We ran r2SCAN on Ti5NbC3 (#12) and found that its bulk modulus B is 202 GPa.